First-principles data

r2SCAN+rVV10 gives amorphous Ge$_{43}$Si$_{20}$Se$_{37}$ (remark: a learned potential made the glass; this method failed its lab check; its conductivities tend to be low) an Allen–Feldman thermal conductivity κ$_{AF}$ at T = 100 K of 0.193 W m-1 K-1, an Allen–Feldman thermal conductivity κ$_{AF}$ at T = 150 K of 0.212 W m-1 K-1, an Allen–Feldman thermal conductivity κ$_{AF}$ at T = 200 K of 0.220 W m-1 K-1, an Allen–Feldman thermal conductivity κ$_{AF}$ at T = 250 K of 0.224 W m-1 K-1, an Allen–Feldman thermal conductivity κ$_{AF}$ at T = 400 K of 0.230 W m-1 K-1 and an Allen–Feldman thermal conductivity κ$_{AF}$ at T = 500 K of 0.231 W m-1 K-1.
r2SCAN+rVV10 predicts that amorphous 53.4TiO$_{2}$–41.9PbO–4.7Nb$_{2}$O$_{5}$ (mol%) (remark: a learned potential made the glass; this method failed its lab check; its conductivities tend to be low) has an Allen–Feldman thermal conductivity κ$_{AF}$ at T = 100 K of 0.324 W m-1 K-1, an Allen–Feldman thermal conductivity κ$_{AF}$ at T = 150 K of 0.453 W m-1 K-1, an Allen–Feldman thermal conductivity κ$_{AF}$ at T = 200 K of 0.545 W m-1 K-1, an Allen–Feldman thermal conductivity κ$_{AF}$ at T = 250 K of 0.611 W m-1 K-1, an Allen–Feldman thermal conductivity κ$_{AF}$ at T = 400 K of 0.718 W m-1 K-1 and an Allen–Feldman thermal conductivity κ$_{AF}$ at T = 500 K of 0.751 W m-1 K-1.
r2SCAN+rVV10 predicts that amorphous Al$_{0.6}$La$_{0.4}$O$_{0.689}$N$_{0.541}$ (remark: a learned potential made the glass; this method failed its lab check; its conductivities tend to be low) has an Allen–Feldman thermal conductivity κ$_{AF}$ at T = 600 K of 0.950 W m-1 K-1.
r2SCAN+rVV10 predicts that amorphous Si61Ti18P14Zr7 oxide (remark: a learned potential made the glass; this method failed its lab check; its conductivities tend to be low) has an Allen–Feldman thermal conductivity κ$_{AF}$ at T = 600 K of 0.958 W m-1 K-1.
r2SCAN+rVV10 gives amorphous 56.5Ta$_{2}$O$_{5}$–17.6Al$_{2}$O$_{3}$–11.1Nb$_{2}$O$_{5}$–14.8SiO$_{2}$ (mol%) (remark: a learned potential made the glass; this method failed its lab check; its conductivities tend to be low) an Allen–Feldman thermal conductivity κ$_{AF}$ at T = 100 K of 0.338 W m-1 K-1, an Allen–Feldman thermal conductivity κ$_{AF}$ at T = 150 K of 0.460 W m-1 K-1, an Allen–Feldman thermal conductivity κ$_{AF}$ at T = 200 K of 0.548 W m-1 K-1, an Allen–Feldman thermal conductivity κ$_{AF}$ at T = 250 K of 0.613 W m-1 K-1, an Allen–Feldman thermal conductivity κ$_{AF}$ at T = 400 K of 0.730 W m-1 K-1 and an Allen–Feldman thermal conductivity κ$_{AF}$ at T = 500 K of 0.771 W m-1 K-1.
r2SCAN+rVV10 predicts that amorphous Al53Y47 oxide (remark: a learned potential made the glass; this method failed its lab check; its conductivities tend to be low) has an Allen–Feldman thermal conductivity κ$_{AF}$ at T = 100 K of 0.450 W m-1 K-1, an Allen–Feldman thermal conductivity κ$_{AF}$ at T = 150 K of 0.647 W m-1 K-1, an Allen–Feldman thermal conductivity κ$_{AF}$ at T = 200 K of 0.791 W m-1 K-1, an Allen–Feldman thermal conductivity κ$_{AF}$ at T = 250 K of 0.893 W m-1 K-1, an Allen–Feldman thermal conductivity κ$_{AF}$ at T = 400 K of 1.06 W m-1 K-1 and an Allen–Feldman thermal conductivity κ$_{AF}$ at T = 500 K of 1.11 W m-1 K-1.
r2SCAN+rVV10 predicts that amorphous Ge$_{35}$Se$_{36}$Te$_{29}$ (remark: a learned potential made the glass; this method failed its lab check; its conductivities tend to be low) has an Allen–Feldman thermal conductivity κ$_{AF}$ at T = 100 K of 0.131 W m-1 K-1, an Allen–Feldman thermal conductivity κ$_{AF}$ at T = 150 K of 0.138 W m-1 K-1, an Allen–Feldman thermal conductivity κ$_{AF}$ at T = 200 K of 0.140 W m-1 K-1, an Allen–Feldman thermal conductivity κ$_{AF}$ at T = 250 K of 0.142 W m-1 K-1, an Allen–Feldman thermal conductivity κ$_{AF}$ at T = 400 K of 0.143 W m-1 K-1 and an Allen–Feldman thermal conductivity κ$_{AF}$ at T = 500 K of 0.144 W m-1 K-1.
r2SCAN+rVV10 gives amorphous As$_{35}$Se$_{65}$ (remark: a learned potential made the glass; this method failed its lab check; its conductivities tend to be low) an Allen–Feldman thermal conductivity κ$_{AF}$ at T = 100 K of 0.139 W m-1 K-1, an Allen–Feldman thermal conductivity κ$_{AF}$ at T = 150 K of 0.148 W m-1 K-1, an Allen–Feldman thermal conductivity κ$_{AF}$ at T = 200 K of 0.152 W m-1 K-1, an Allen–Feldman thermal conductivity κ$_{AF}$ at T = 250 K of 0.154 W m-1 K-1, an Allen–Feldman thermal conductivity κ$_{AF}$ at T = 400 K of 0.157 W m-1 K-1 and an Allen–Feldman thermal conductivity κ$_{AF}$ at T = 500 K of 0.157 W m-1 K-1.